tetragonal Bi2O2Se in No. 139, on the r2SCAN structure
functional: PBEsol-1/2
calculated bandgap energy: 2.2 eV

rock-salt NbC in Fm-3m
functional: SCAN
remark: the same as its TO mode, since it is a metal in this method
zone-centre longitudinal optic mode frequency: 520 cm⁻¹

tetragonal InNd4SbS9 in No. 96
functional: HSE06 hybrid DFT
remark: 4f levels left out
calculated bandgap energy: 3.1 eV
expt.: InNd4SbS9 (tetragonal): band gap = 2.12 eV

coloradoite (HgTe)
functional: BLYP
TO phonon frequency at Γ: 81.8 cm⁻¹
expt.: zone-centre TO phonon = 118 cm⁻¹ (zincblende, 4 K)